- Be₄SiO₃N₂ in Cmc2₁, #36: r²SCAN net moment 0.00 μB/atom
- LiScGeS₄ in Cmcm, #63: r²SCAN+rVV10 net moment 0.00 μB/atom
- Cu₂TaAl in Fm3̄m, #225: r²SCAN net moment 0.00 μB/atom
- Sr₃ScTiO₆ in R3̄c, #167: r²SCANh net moment 0.00 μB/atom
- MgFe₂Al₂HfV₂O₁₂ in P1, #1: r²SCAN+U net moment 0.30 μB/atom
- In₂Ta₂O₅ in P2₁/c, #14: r²SCAN net moment 0.00 μB/atom
- Y₂Si in I4/mcm, #140: r²SCAN net moment 0.65 μB/atom
- Mo₄Ir₅Ge in P1, #1: r²SCAN net moment 0.00 μB/atom
- W₃Ru₃Cd in Cm, #8: r²SCAN (remark: the magnetic order is undecided) net moment 0.01 μB/atom
- V4Si in Cmmm: r²SCAN net moment 0.00 μB/atom
- hexagonal Mn3Ge in P63/mmc: r²SCAN net moment 0.66 μB/atom; vs measured: Mn3Ge (D0_22, I4/mmm): saturation moment per atom 0.23 μB (298 K, composition Mn3.4Ge)
- LiGa₂SbSe₂ in I4̄m2, #119: r²SCAN+rVV10 net moment 0.00 μB/atom
- LaBi₃O₆ in P2/c, #13: r²SCAN+rVV10 net moment 0.00 μB/atom
- Li2Ti3VN6 in C2/m: GGA-PBEsol net moment 0.00 μB/atom
- Mg₂Al₄Se₇S in R3m, #160: r²SCAN net moment 0.00 μB/atom
- BaSr₃Fe₆O₁₂Te₂ in C2/m, #12: r²SCAN net moment 0.00 μB/atom
- TaSiN₂H in P3m1, #156: r²SCAN+rVV10 net moment 0.00 μB/atom
- AgInS2 in R-3m: HSEsol net moment 0.00 μB/atom
- Mn3SbAs in P3m1: HSE06+D3 net moment 0.00 μB/atom
- Ti₂RuO₆ in Pbcn, #60: r²SCAN net moment 0.00 μB/atom
- Sc2CrMoN4 in C2: r²SCAN net moment 0.00 μB/atom
- TaAs₂ in Immm, #71: r²SCAN net moment 0.00 μB/atom
- Cd₄BeO₅ in P4̄2₁m, #113: r²SCAN net moment 0.00 μB/atom
- LuNiO₂ in I4₁/amd, #141: r²SCAN+U net moment 0.00 μB/atom